When a Ga atom (bonded to 4 O; 3.95 Å from the defect) at an O vacancy (charge 0; the missing O was bonded to 3 In and 1 Zn; nearest metals Zn at 1.6 Å, In at 2.0 Å, In at 2.3 Å, In at 2.5 Å and Zn at 3.0 Å) in amorphous InGaZnO4 is calculated with DFT (r2SCAN) (remark: such values missed their lab check; a learned potential made the glass), the quadrupole coupling C_Q of ⁷¹Ga is 11.9 MHz and the field-gradient asymmetry η is 0.43. When the gas-phase reaction TaCl4(O2CH) → TaCl4 + O2CH is calculated with ωB97M(2)//PBE0-D3(BJ) (remark: not checked against measurements), the bond dissociation enthalpy at 298 K is 415.8 kJ/mol. We ran HSE06 on r²SCAN geometries on Al on In's site at the coherent twin boundary on (111) in InAs in F-43m (a rotation twin, charge 0) (remark: not checked against measurements) and found that its segregation energy (on the site nearest the fault plane, negative if bound) is 0.013 eV and its segregation energy (on the lowest site near the fault, negative if bound) is -0.005 eV. We ran r²SCAN+rVV10 on yttrium-doped tetragonal Hf0.5Zr0.5O2 (space group P42/nmc) with Y on 6.25% of its cation sites and compensating vacancies on 1.56% of its O sites (clamped to the polar phase's (001) plane at +2% biaxial strain, in its own lowest orientation, one quasi-random Hf15Zr15Y2O63 cell) (remark: the tetragonal cell is distorted, and is tetragonal only on average) and found that its effective coordination number of Y is 6.7, its mean bond length of Y is 2.271 Å, its effective coordination number of Hf is 6.3, its mean bond length of Hf is 2.115 Å, its effective coordination number of Zr is 6.4 and its mean bond length of Zr is 2.129 Å.